| formula | system | functional | remark | result |
|---|---|---|---|---|
| In-Ga-Zn oxide (amorphous, 5:1:6 metal atomic ratio) | H atom (of a hydroxyl; nearest O at 1.018 and 1.52 Å; its O has Zn at 2.03 Å (which has 4 O), In at 2.16 Å (5 O)) at interstitial H (charge -1; as a hydroxyl; nearest metals Zn at 2.3 Å, In at 2.6 Å, In at 2.8 Å, Zn at 2.9 Å and In at 2.9 Å) | r2SCAN | such values missed their lab check, which had only other elements; a learned potential made the glass; it may ionize in a larger cell; metals trap two of the electrons, and in HSE06 such forms are almost never as stable as charge +1 | quadrupole coupling C_Q of ²H 0.153 MHz; field-gradient asymmetry η 0.02 |
| InMe3 adsorbed on bare rutile TiO2(110) | undissociated, 0.87 molecules/nm² | RPBE-D3//r2SCAN+rVV10 | not checked against measurements; depends on the slab's thickness; at best metastable, as a reacted form is lower in r2SCAN+rVV10 | adsorption energy (negative if bound) -0.98 eV |
| amorphous In-Ga-O with In:Ga = 2:1 | O atom (of a hydroxyl; neighbours Ga at 1.97 Å (which has 4 O), In at 2.32 Å (4 O), In at 2.41 Å (6 O); H at 1.006 Å; 1.01 Å from the defect) at interstitial H (charge -1; as a hydroxyl; nearest metals Ga at 2.4 Å, In at 2.4 Å, Ga at 2.4 Å, In at 2.7 Å and Ga at 2.7 Å) | r2SCAN | not checked against measurements; a learned potential made the glass; the structure isn't a minimum in HSE06; metals trap two of the electrons, and in HSE06 such forms are almost never as stable as charge +1; without the cell's charged background, about 0.2 eV higher per unit of positive charge; with the core hole its sign may differ | initial-state O 1s binding-energy shift (relative to its element's mean in the defect-free film) 1.57 eV; initial-state O 1s binding-energy shift (relative to the same atom without the defect) 0.90 eV |
| Ru-site Si in the Σ5 (210)/[001] symmetric tilt GB of RuAl with the CsCl structure | GB solute coverage = 0.84 atoms nm⁻² | r2SCAN | not checked against measurements | segregation energy from the same sort of site in bulk RuAl (negative if bound) (most stable site) -2.33 eV |